- trigonal calcium silver selenide (CaAg₂Se₂) (space group No. 164): vdW-DF2 electron band mass 0.08 mₑ